DFT results

DFT-PBE gives ordered Hf0.5Zr0.5O2 (P-4m2, tetragonal) (ε_biax = -0.8% in the (001) plane) a mean atomic volume of 11.2 Å³/atom.

DFT-HSE06 predicts that a sheet of Si has a calculated VBM–CBM gap of 0.00 eV.